Calculated properties

We ran DD-PBE0 on HSE06 geometries on interstitial N in monoclinic Ga2O3 (charge +1, spin 1, about Cs symmetry, nucleus: Ga with 5 O at 1.91 to 2.09 Å and 1 N at 2.04 Å, 2.04 Å from the atom with the most spin, mean of 2 alike) (remark: the sign means little, as η is near 1) and found that its nuclear quadrupole coupling constant (NQCC) of gallium-69 is 9.50 MHz.
We ran HSE06 on r2SCAN geometries on the antiphase boundary on (110) in indium antimonide (InSb) (F-43m) (30 Å between successive planar defects, 2% biaxial in-plane compression, following lateral sliding out of the ideal configuration) (remark: not checked against measurements; the cell has little or no gap) and found that its calculated band gap reduction is 0.094 eV, its ΔE_VBM (E_VBM minus that of the perfect crystal) is 0.053 eV, its conduction-band-edge shift with respect to the defect-free crystal, ΔE_CBM is -0.041 eV and its calculated band gap of the perfect crystal is 0.320 eV.
When an isolated pair of neutral Mg and As atoms (lowest electronic state found, spin-unrestricted) is calculated with scalar-relativistic r2SCAN, the excess of α over β electrons at an interatomic distance of 1.8 Å is 1, the excess of α over β electrons at an interatomic distance of 2 Å is 1, the excess of α over β electrons at an interatomic distance of 2.2 Å is 1 and the excess of α over β electrons at an interatomic distance of 2.4 Å is 3.
When Cl on O's site in a stack of amorphous HfO2 and amorphous SiO2 between TiN(001) electrodes with 1.7 more O per nm² (distance 2.4 Å to the electrode's outermost atomic plane, interface 1 with amorphous HfO2, bonds to 2 Hf + 1 Ti, 8.6×10¹³ cm⁻²) is calculated with HSE (remark: one site in one model), the ΔN_Bader of the electrode due to the defect (positive for electrons gained) is 0.52 and the Q_Bader(Cl) is -0.70 e.
We ran r2SCAN + spin-orbit coupling on TiAs2-type HfSb2 (r2SCAN-optimized geometry with lattice parameters c < a < b) and found that its a-axis ρ₀λ figure of merit in the constant-mean-free-path approximation is 167 ×10⁻¹⁶ Ω m², its resistivity–mean free path product for transport along b, constant-λ approximation is 67.0 ×10⁻¹⁶ Ω m², its (ρ₀λ)_c, constant mean free path is 77.3 ×10⁻¹⁶ Ω m² and its ρ×λ figure of merit (constant mean free path, from the isotropic average of the conductivity tensor) is 88.6 ×10⁻¹⁶ Ω m².
When an O atom (neighbours Ga at 1.86 Å (which has 5 O), Zn at 1.94 Å (4 O), In at 2.13 Å (5 O); 2.62 Å from the defect) at an O vacancy (charge 0; the missing O was bonded to 2 Ga and 1 Zn; nearest metals Zn at 1.6 Å, Ga at 1.8 Å, Ga at 1.8 Å, Zn at 3.2 Å and In at 3.4 Å) in a-InGaZnO4 obtained at a quenching rate of 270 K ps⁻¹ is calculated with r²SCAN (remark: not checked against measurements; a learned potential made the glass; with the core hole its sign may differ), the initial-state contribution to the O 1s binding energy shift from the average over O atoms in the defect-free film is 0.21 eV and the initial-state O 1s core-level binding energy shift relative to the same atom in the defect-free structure is 0.47 eV.
When the dissociation of adsorbed COOH into adsorbed CO and OH on the Si-terminated NiSi2(111) surface is calculated with harmonic transition-state theory on rev-vdW-DF2 (remark: this method missed its lab check on barriers), the lg(k_fwd/s⁻¹) at 200 °C is 6.1, the lg(k_fwd/s⁻¹) at 300 °C is 7.2, the lg(k_fwd/s⁻¹) at 400 °C is 8.0 and the log10 of the reverse reaction rate per site in s⁻¹ at unit coverages and 300 °C is 2.6.
When a full inhibitor layer of ethanol (bound by EtOH → C2H5O* + ½ H2) on pristine Ru(0001) (surface cell area 1.57 nm², 5.7 molecules nm⁻²) is calculated with r2SCAN+rVV10 (remark: this method missed its lab check on layers' densities and losses), the average reaction energy per molecule is -0.89 eV and the reaction energy of putting back the most weakly held molecule is -0.67 eV.
We ran PBE0-D3(BJ) on the gas-phase reaction TaI → Ta + I (remark: spin-orbit coupling is treated only roughly; a ground state's spin is unsure) and found that its initial-state Ta-I bond length for the ligand that is lost is 2.608 Å, its total Wiberg-Mayer bond order to the dissociating ligand is 1.25, its k_rel (relaxed force constant) of the bond undergoing dissociation is 180 N/m, its Q_Bader(L), L = leaving ligand, reactant geometry is -0.49 e and its vertical electronic dissociation energy (unrelaxed fragments) is 306 kJ mol⁻¹.
When an m-HfO2 (011) slab in vacuum (P21/c, 8 cation layers) (with 3 adsorbed NH3 per face in a 37 Å² surface unit cell) is calculated with r2SCAN+rVV10 (remark: not checked against measurements; sensitive to the arrangement of H), the mean length of the bonds from μ_2-NH2 to cations on the higher-vacuum-level face is 2.25 Å, the average Bader charge of NH2 bonded to 2 cations on the surface with the higher vacuum level is -0.63 e, the mean d(cation–NH3) for NH3 bonded to 1 cation on the face with higher E_vac is 2.41 Å, the average Bader charge q(NH3) at sites with 1 nearest-neighbour cation on the face of higher vacuum level is 0.04 e, the mean M–(μ_3-O) bond distance on the face with the higher vacuum energy level is 2.11 Å and the average Bader charge of O bonded to 3 cations at the surface with the higher vacuum level is -1.32 e.
When the aqueous oxidation of the Ge-Si bond of Ge(GeH3)(SiH3)(OH)-SiH3 (a cluster model of SiGe) by peracetic acid (3 further explicit waters, etchant at 1 mol/L, multistep oxidation) is calculated with B3LYP-D4/C-PCM (remark: this method missed its lab check; ωB97M-V's barriers for Ge and SiGe are far above those from measured etch rates), the Gibbs free energy at 25 °C of the upper point relative to the lower point (points taken from the ωB97M-V barrier) is 75.9 kJ mol⁻¹.
We ran r2SCAN+rVV10 on r2SCAN geometries on cleavage on the (310) plane of Al (Fm-3m) (stepped cut, 6.31 × 7.98 Å cell) (remark: not checked against measurements) and found that its relaxed W_sep (two-surface total, lowest-energy r2SCAN geometry found) is 2.66 J/m^2.
We ran HSE06-D3(BJ)//r2SCAN+rVV10 on the reaction SiHCl(g) → SiHCl* (addition to dangling bonds; the Si atom bridges the two sites) at two neighbouring top atoms (bare C and bare C) on 4H-SiC(000-1), otherwise H-terminated (0.98 nm² simulation cell) (remark: r2SCAN+rVV10 missed its lab check on barriers; a spin crossing wasn't calculated; the saddle may be that of another motion) and found that its activation energy from the adsorbed state is 0.04 eV, its apparent activation energy (TS relative to the separated reactants) is -3.32 eV and its reverse barrier height E_b,rev is 1.84 eV.
We ran r²SCAN on Pd substituting for Al in wurtzite AlN and found that its d_min(Pd–N), q = +2 is 1.99 Å, its palladium displacement from the lattice site in the +2 charge state is 0.11 Å, its d_min(Pd–N), q = +1 is 2.02 Å, its palladium displacement from the lattice site in the +1 charge state is 0.09 Å, its d_min(Pd–N), q = 0 is 2.09 Å and its palladium displacement from the lattice site in the 0 charge state is 0.00 Å.
When interstitial Zn in tetragonal O2Zr is calculated with HSE (remark: a further charge may be stable; a lower state may be missing; this method missed its lab check), the most positive thermodynamically stable charge state is 2 e and the minimum stable charge q_min is 0.00 e.
When the reaction iPr-amd* → CH3CH(CH2)NC(CH3)NCH(CH3)CH3* + H* on Co(0001) (iPr-amd: N,N'-diisopropylacetamidinate) is calculated with RPBE//rev-vdW-DF2, the E_a from the adsorbed reactant is 1.31 eV.